DFT results

[GGA-PBE] W2Mo [Cmmm, #65], (010) surface plane, 14.3 Å slab: γ_surf = 3.65 J/m2
[WC] ScTaGe4 [F222, #22], (110) surface plane, 8.8 Å slab (remark: doubtful: it includes the strain energy of another functional's geometry): γ_surf = 1.58 J/m2
[PBE+D3(BJ)] GeSSe [P3m1], P substituting for S (site 1 of 2), 5.56% P: electronic density of states near the Fermi level (within about 0.4 eV) = 0.244 states/eV per atom
[GGA-PBE] TiTaGe2Si2 [F222]: electronic density of states near the Fermi level (within about 0.4 eV) = 0.298 states/eV per atom
[GGA-PBEsol] Ti2Ni2In [P42/mnm, #136], (100) surface plane, 6.8 Å slab: workfunction = 4.02 eV
[rVV10] SnGe3SSe3 [Pm, #6]: a-axis lattice constant = 4.559 Å, cell parameter along the b axis = 3.957 Å, c-axis length = 11.22 Å
[PBE+D3(BJ)] MoVS2Se2 [P3m1]: electronic density of states near the Fermi level (within about 0.4 eV) = 0.279 states/eV per atom, spin polarization near E_F = -21.65 %, max. atomic spin moment m_s = 0.785 μB
[vdW-DF-cx] CoNi4Si10 [Immm, #71], point defect Co_Ni⁰ (site 2 of 2), pure-element reservoirs, 30-atom supercell (remark: doubtful: it includes the strain energy of another functional's geometry): E_f = -0.77 eV
[HSE06@PBE] In2TeSe [R3m, #160], two-dimensional crystal, 2-layer (remark: doubtful): CBM depth below vacuum = 4.03 eV
[r2SCAN+rVV10] RbLuOS [R3m], neutral Rb interstitial, 28-atom cell: total spin moment per cell = 0.910 μB, max. atomic spin moment m_s = 0.025 μB
[MS2] SnO2 [Cmmm, #65], biaxially strained by -2.4% in the (110) plane: calculated largest gap near E_F = 1.465 eV, calculated occupied-unoccupied gap = 1.465 eV; vs experiment: SnO2 (P42/mnm): band gap 3.5 eV (n-type electrode)
[rSCAN] CdZnO2 [P3m1], Mg substituting for Zn, 25% Mg: calculated largest gap near E_F = 0.596 eV, calculated occupied-unoccupied gap = 0.596 eV
[GGA-PBE] WMo, (010) film, about 9 Å thick ({110} on the underlying cubic axes), with Ta for the outermost Mo: electronic density of states near the Fermi level (within about 0.2 eV) = 0.699 states/eV per atom
[HSE] fluorite-type SrCl2 [Fm-3m]: calculated electronic band gap = 6.61 eV; vs experiment: band gap 7.5 eV
[rigid-ion Morse (force field)] GeSnSi2O8 [P3, #143]: maximum phonon frequency at Γ (simulation cell) = 1070 1/cm
[PBE0@PBE] SnGeS4 [P2/m, #10], two-dimensional crystal, 2-layer: CBM depth below vacuum = 5.06 eV
[GGA-PBE] CaGa2GeTe [P63mc, #186]: a-axis lattice constant = 4.244 Å, c-axis length = 17.43 Å, ρ_calc = 4.639 g/cc, nearest-neighbor distance averaged over all atoms = 2.711 Å, shortest nearest-neighbor distance = 2.536 Å
[HSE06@PBE] CuPt-ordered Ga2PAs: calculated smallest direct gap = 1.501 eV; vs experiment: GaP0.5As0.5 (alloy, F-43m): smallest direct gap 2.04 eV (polycrystal, 1e+17 carriers per cm³, 300 K, electroreflectance)
[GGA-PBE] GaAlN2 [P4/mmm, #123], (110) surface plane, 8.3 Å slab: ionization potential (IP) = 4.31 eV
[MACE-MPA-0 (machine-learned potential)] In3GaSe3S3 [P1, #1]: heat of formation = -0.47 eV/atom
[GGA-PBE] tetragonal MoGe2: a-axis lattice constant = 3.335 Å, c-axis length = 8.286 Å; vs experiment: a = 3.313, c = 8.195 Å (β, X-ray diffraction)
[PBE+D3(BJ)] WSSe [Cm, #8], two-dimensional crystal, 2-layer: energy of cleavage = 0.61 J/m2
[GGA-PBEsol] PtNiGeSi [Pmn21, #31]: electronic density of states near the Fermi level (within about 0.2 eV) = 0.285 states/eV per atom
[PET-MAD-S 1.6 (machine-learned potential)] HfTi3Si8 [Amm2, #38]: heat of formation = -0.54 eV/atom